When In2O (phase not stated) is measured, the density is 6.99 g/cm³. When indium(I) oxide in Ibam is calculated with r2SCAN, the density is 6.71 g/cm³, the energy above competing phases is 121 meV/atom, the cohesive energy is 3.46 eV/atom and the states at Fermi level is 0.16 per eV per atom. When Mg2(SO4)S in Imma is calculated with r2SCAN+rVV10, the density is 2.58 g/cm³, the energy above competing phases is 131 meV/atom and the cohesive energy is 4.61 eV/atom. When BaMgZrTe4 in I-4 is calculated with r2SCAN+rVV10, the density is 4.75 g/cm³, the energy above competing phases is 175 meV/atom and the cohesive energy is 4.04 eV/atom. We ran r2SCAN on LaYb2N3 in P63/mmc and found that its density is 9.79 g/cm³, its energy above competing phases is 77 meV/atom, its cohesive energy is 5.20 eV/atom and its states at Fermi level is 0.28 per eV per atom. When SbBSeS3 in Pbca is calculated with r2SCAN+rVV10, the density is 3.50 g/cm³, the energy above competing phases is 29 meV/atom and the cohesive energy is 3.83 eV/atom. We ran r2SCAN+U on lithium iron(III) pyrophosphate in P1 and found that its density is 3.11 g/cm³ and its energy above competing phases is 185 meV/atom. We ran r2SCAN on Mn7W2N9 in P21 and found that its density is 6.49 g/cm³ and its cohesive energy is 5.13 eV/atom. When LaMnAlO4 in P1 is calculated with r2SCAN+U, the density is 6.09 g/cm³ and the energy above competing phases is 45 meV/atom. When BaCa4Te5 in I4/mmm is calculated with r2SCAN+rVV10, the density is 4.50 g/cm³, the energy above competing phases is 52 meV/atom and the cohesive energy is 4.27 eV/atom. We ran r2SCAN+rVV10 on antimony monoiodide in C2/m (no spin) and found that its density is 5.40 g/cm³ and its cohesive energy is 2.34 eV/atom. We ran r2SCAN+rVV10 on PtIn2Te5 in C2/m and found that its density is 7.56 g/cm³, its energy above competing phases is 102 meV/atom, its cohesive energy is 3.31 eV/atom and its states at Fermi level is 0.32 per eV per atom. We ran r2SCAN on NaPdZn in Pnma and found that its density is 5.80 g/cm³, its energy above competing phases is 148 meV/atom, its cohesive energy is 2.46 eV/atom and its states at Fermi level is 0.33 per eV per atom.